Computed values

diamond cubic Si (Fd-3m), B on Si's site next to S on Si's site / HSE06 / binding energy (positive if they attract) (B_Si(-1) + S_Si(+2) → B_Si–S_Si(+1)) 0.70 eV / binding energy (positive if they attract) (B_Si(-1) + S_Si(+1) → B_Si–S_Si(0)) 0.39 eV
monoclinic hafnium oxide (P2₁/c, No. 14), Liᵢ–N_O / r2SCAN / binding energy (positive if they attract) (N_O(+2) + Li_i(+1) → N_O–Li_i(+3)) -0.45 eV / binding energy (positive if they attract) (N_O(+1) + Li_i(+1) → N_O–Li_i(+2)) -0.10 eV / binding energy (positive if they attract) (N_O(-1) + Li_i(+1) → N_O–Li_i(0)) 0.35 eV
alpha-quartz silica, Hf_Si–C_Si / PBE0 (remark: C_Si–Hf_Si(-2) can rearrange into a lower defect; C_Si–Hf_Si(-2) has rearranged away from the named sites; the host may rearrange around C_Si–Hf_Si(-2); C_Si–Hf_Si can rearrange into a lower defect; some electrons of C_Si(-2) may be the host's own; the host may rearrange around C_Si(-2)) / binding energy (positive if they attract) (C_Si(-2) + Hf_Si(0) → C_Si–Hf_Si(-2)) 2.42 eV
HZO (Pc, No. 7), Sc_Hf–La_Hf, an ordered alloy / r2SCAN / binding energy (positive if they attract) (La_Hf(-1) + Sc_Hf(-1) → La_Hf–Sc_Hf(-2)) -0.08 eV
beta-Ga2O3 (C2/m), In on Ga's site next to Mg on Ga's site / r2SCAN / binding energy (positive if they attract) (In_Ga(0) + Mg_Ga(0) → In_Ga–Mg_Ga(0)) -0.01 eV / binding energy (positive if they attract) (In_Ga(0) + Mg_Ga(-1) → In_Ga–Mg_Ga(-1)) 0.00 eV
monoclinic zirconia (P2₁/c, No. 14), N_O–Cl_O / r2SCAN (remark: Cl_O–N_O(+5) may not be converged) / binding energy (positive if they attract) (Cl_O(+1) + N_O(+4) → Cl_O–N_O(+5)) 0.07 eV
α-alumina, Vac_Al–Zn_Al / PBE0 (remark: Zn_Al–v_Al can rearrange into a lower defect; v_Al can rearrange into a lower defect) / binding energy (positive if they attract) (Zn_Al(-1) + v_Al(0) → Zn_Al–v_Al(-1)) 0.28 eV / binding energy (positive if they attract) (Zn_Al(-1) + v_Al(-1) → Zn_Al–v_Al(-2)) -0.02 eV / binding energy (positive if they attract) (Zn_Al(-1) + v_Al(-2) → Zn_Al–v_Al(-3)) -0.35 eV